Calculated properties

At the r²SCAN level, Bi substituting for Sb (4-fold site) in BaPdZnSb2 (Cmme) (1 in 12) shows a density of electronic states g(E) within roughly 0.4 eV on either side of the Fermi level of 0.277 states/eV per atom.